{"compound": "GaScS₃", "system": "nanosheet", "method": "SCAN", "remark": "doubtful: it includes the strain energy of another functional's geometry", "formation enthalpy [eV per atom]": -1.48}
{"compound": "InGaNAs", "space_group": "P3m1", "method": "MACE-MPA-0 (machine-learned potential)", "formation enthalpy [eV per atom]": -0.11}
{"compound": "ordered In₀.₅Al₀.₅Sb₀.₅P₀.₅", "space_group": "Pmm2, orthorhombic", "method": "RPBE", "remark": "doubtful: it includes the strain energy of another functional's geometry", "formation enthalpy [eV per atom]": -0.22}
{"compound": "TiHfN", "space_group": "P-42₁m, tetragonal", "system": "2:2 superlattice", "method": "GGA-PBEsol", "remark": "doubtful: it includes the strain energy of another functional's geometry", "formation enthalpy [eV per atom]": -1.39}
{"compound": "ordered Cs₀.₂₅K₀.₇₅Cd₀.₅Hg₀.₅Sb", "space_group": "Pm, monoclinic", "system": "1:1 superlattice", "method": "GGA-PBE", "formation enthalpy [eV per atom]": -0.38}
{"compound": "PbSnSeTe", "space_group": "P4/mmm, tetragonal", "method": "SevenNet-l3i5 (machine-learned potential)", "formation enthalpy [eV per atom]": -0.39}
{"compound": "Sc2TaNbRu4", "space_group": "P4/mmm", "system": "1 + 1 superlattice", "method": "SevenNet-l3i5 (machine-learned potential)", "formation enthalpy [eV per atom]": -0.58}
{"compound": "AlSb", "space_group": "F-43m", "method": "DFT-LDA", "formation enthalpy [eV per atom]": -0.20, "experiment": "formation enthalpy = -50.2 kJ/mol, or -0.26 eV/atom (zincblende, 300 K)"}
{"compound": "MoHfCN", "space_group": "P3m1, trigonal", "system": "3:3 superlattice", "method": "DFT-LDA", "remark": "doubtful: it includes the strain energy of another functional's geometry", "formation enthalpy [eV per atom]": -0.66}
{"compound": "CeLaBr₆", "space_group": "P-6, hexagonal", "method": "GGA-PBEsol", "remark": "doubtful: it includes the strain energy of another functional's geometry", "formation enthalpy [eV per atom]": -2.08}
{"compound": "alpha-ThSi2-type LaGe2", "space_group": "I41/amd", "method": "PET-MAD-S 1.6 (machine-learned potential)", "formation enthalpy [eV per atom]": -0.72}
{"compound": "ordered Cd₀.₅Hg₀.₅As₂", "space_group": "F222, orthorhombic", "system": "1:1 superlattice", "method": "LAK", "remark": "doubtful: it includes the strain energy of another functional's geometry", "formation enthalpy [eV per atom]": 0.03}